Computed values

Crystal  Space group  System  Theory  Remark  Result
AlZr4N3  P63/mmc  (10-10) surface  r2SCAN meta-GGA  on (10−10), with the saddle 0.13 eV below the gas  r2SCAN activation energy for H2 dissociation from the gas phase 0 eV
Ba6IrO2  C2/c  (100) surface  r2SCAN meta-GGA  on (100), nearest to Ba  r2SCAN activation energy for H2 dissociation from the gas phase 0.064 eV; r2SCAN TS energy for H2 dissociation relative to the gas-phase molecule and clean surface 0.06 eV
Ti6Ge5  Ibam  (010) surface  r2SCAN meta-GGA  on (010), with the saddle 0.27 eV below the gas  r2SCAN activation energy for H2 dissociation from the gas phase 0 eV
rhombohedral scandium nitride (Sc8N5)  #166  (0001) facet  r2SCAN meta-GGA  on (0001), nearest to Sc  r2SCAN activation energy for H2 dissociation from the gas phase 0.179 eV; r2SCAN TS energy for H2 dissociation relative to the gas-phase molecule and clean surface 0.18 eV
tetragonal O5Sb5Sc9  #85  (100) facet  r2SCAN meta-GGA  on (100), with the saddle 0.03 eV below the gas  r2SCAN activation energy for H2 dissociation from the gas phase 0 eV
NbCuSi2  P4/nmm  (001) surface  r2SCAN meta-GGA  on the Cu side of (001), next to Cu  r2SCAN activation energy for H2 dissociation from the gas phase 0.271 eV; dissociative chemisorption energy of H2 with fragments on neighbouring sites at the r²SCAN level -0.36 eV; r2SCAN TS energy for H2 dissociation relative to the gas-phase molecule and clean surface 0.27 eV
monoclinic Zr-Cu-In compound Zr4Cu2In5  #12  (100) facet  r2SCAN meta-GGA  on (100), next to Zr  r2SCAN activation energy for H2 dissociation from the gas phase 0.13 eV; activation barrier E_a for H2(ads) dissociation calculated with the r2SCAN functional 0.30 eV; r2SCAN TS energy for H2 dissociation relative to the gas-phase molecule and clean surface 0.13 eV
ZrGe  Pnma  (001) surface  r2SCAN meta-GGA  on (001), next to Zr  r2SCAN activation energy for H2 dissociation from the gas phase 0.297 eV; activation barrier E_a for H2(ads) dissociation calculated with the r2SCAN functional 0.65 eV; r2SCAN TS energy for H2 dissociation relative to the gas-phase molecule and clean surface 0.30 eV; dissociative chemisorption energy of H2 with fragments on neighbouring sites at the r²SCAN level 0.19 eV
AgZn2InPo4  I-42m  (102) surface  r2SCAN meta-GGA  on (102), next to Po and Zn  r2SCAN activation energy for H2 dissociation from the gas phase 1.377 eV; r2SCAN TS energy for H2 dissociation relative to the gas-phase molecule and clean surface 1.38 eV; dissociative chemisorption energy of H2 with fragments on neighbouring sites at the r²SCAN level 1.10 eV
orthorhombic lanthanum zinc oxide (La3ZnO)  #74  (101) facet  the study of a molecule's splitting in DFT (r2SCAN, on a path from the gas that only a learned potential relaxed)  on the La side of (101)  r2SCAN activation energy for H2 dissociation from the gas phase 0 eV
monoclinic AlCuSTe  #9  (010) facet  r2SCAN meta-GGA  on (010), next to Al and Te  r2SCAN activation energy for H2 dissociation from the gas phase 1.033 eV; dissociative chemisorption energy of H2 with fragments on neighbouring sites at the r²SCAN level 0.64 eV; r2SCAN TS energy for H2 dissociation relative to the gas-phase molecule and clean surface 1.03 eV
cubic magnesium zinc telluride (Mg3ZnTe4)  #215  (110) facet  r2SCAN meta-GGA  on (110), next to Mg and Te  r2SCAN activation energy for H2 dissociation from the gas phase 0.55 eV; activation barrier E_a for H2(ads) dissociation calculated with the r2SCAN functional 0.75 eV; r2SCAN TS energy for H2 dissociation relative to the gas-phase molecule and clean surface 0.55 eV; dissociative chemisorption energy of H2 with fragments on neighbouring sites at the r²SCAN level 0.55 eV
Zr5Pb3  P63/mcm  (0001) surface  the study of a molecule's splitting in DFT (r2SCAN, on a path from the gas that only a learned potential relaxed)  on (0001)  r2SCAN activation energy for H2 dissociation from the gas phase 0 eV
orthorhombic erbium cobalt germanide (ErCoGe2)  #63  (131) facet  r2SCAN meta-GGA  on (131), with the saddle 0.61 eV below the gas  r2SCAN activation energy for H2 dissociation from the gas phase 0 eV
orthorhombic calcium palladium germanide (Ca3PdGe3)  #63  (010) facet  r2SCAN meta-GGA  on (010), next to Ca and Ge  r2SCAN activation energy for H2 dissociation from the gas phase 0.053 eV; activation barrier E_a for H2(ads) dissociation calculated with the r2SCAN functional 0.11 eV; r2SCAN TS energy for H2 dissociation relative to the gas-phase molecule and clean surface 0.05 eV; dissociative chemisorption energy of H2 with fragments on neighbouring sites at the r²SCAN level -0.37 eV
Sc6Zr2N  C2/c  (010) surface  r2SCAN meta-GGA  on (010), with the saddle 0.07 eV below the gas  r2SCAN activation energy for H2 dissociation from the gas phase 0 eV
Mg3FeAl9Si5  P-62m  (0001) surface  r2SCAN meta-GGA  on the Mg3Si side of (0001), next to Mg and Si  r2SCAN activation energy for H2 dissociation from the gas phase 0.599 eV; r2SCAN TS energy for H2 dissociation relative to the gas-phase molecule and clean surface 0.60 eV
trigonal Cd5SeTe4  #156  (11-20) facet  r2SCAN meta-GGA  on (11−20), next to Cd and Se  r2SCAN activation energy for H2 dissociation from the gas phase 1.321 eV; dissociative chemisorption energy of H2 with fragments on neighbouring sites at the r²SCAN level 1.30 eV; r2SCAN TS energy for H2 dissociation relative to the gas-phase molecule and clean surface 1.32 eV
orthorhombic Sb3Sc4Se  #65  (010) facet  r2SCAN meta-GGA  on the Sc2SbSe side of (010), next to Sc  r2SCAN activation energy for H2 dissociation from the gas phase 1.045 eV; activation barrier E_a for H2(ads) dissociation calculated with the r2SCAN functional 1.22 eV; r2SCAN TS energy for H2 dissociation relative to the gas-phase molecule and clean surface 1.04 eV; dissociative chemisorption energy of H2 with fragments on neighbouring sites at the r²SCAN level 0.67 eV
tetragonal manganese nitride (Mn4N3)  #123  (110) facet  r2SCAN meta-GGA  on (110), next to Mn  r2SCAN activation energy for H2 dissociation from the gas phase 0.506 eV; r2SCAN TS energy for H2 dissociation relative to the gas-phase molecule and clean surface 0.51 eV; dissociative chemisorption energy of H2 with fragments on neighbouring sites at the r²SCAN level -0.10 eV
orthorhombic Sr-Mg-In compound Sr3Mg2In9  #71  (100) facet  r2SCAN meta-GGA  on (100), next to In and Sr  r2SCAN activation energy for H2 dissociation from the gas phase 0.357 eV; activation barrier E_a for H2(ads) dissociation calculated with the r2SCAN functional 0.44 eV; r2SCAN TS energy for H2 dissociation relative to the gas-phase molecule and clean surface 0.36 eV; dissociative chemisorption energy of H2 with fragments on neighbouring sites at the r²SCAN level -0.23 eV
tetragonal K-Mg-Bi compound KMgBi  #129  (100) facet  r2SCAN meta-GGA  on (100), next to Bi, K and Mg  r2SCAN activation energy for H2 dissociation from the gas phase 0.752 eV; activation barrier E_a for H2(ads) dissociation calculated with the r2SCAN functional 0.82 eV; r2SCAN TS energy for H2 dissociation relative to the gas-phase molecule and clean surface 0.75 eV; dissociative chemisorption energy of H2 with fragments on neighbouring sites at the r²SCAN level 0.36 eV
zinc-blende CdTe  F-43m  (110) surface  r2SCAN meta-GGA  on (110), next to Cd and Te  r2SCAN activation energy for H2 dissociation from the gas phase 1.381 eV; r2SCAN TS energy for H2 dissociation relative to the gas-phase molecule and clean surface 1.38 eV; dissociative chemisorption energy of H2 with fragments on neighbouring sites at the r²SCAN level 1.28 eV
monoclinic MoO10Sb2Te2  #15  (100) facet  r2SCAN meta-GGA  on (100), nearest to O and Te  r2SCAN activation energy for H2 dissociation from the gas phase 1.45 eV; r2SCAN TS energy for H2 dissociation relative to the gas-phase molecule and clean surface 1.45 eV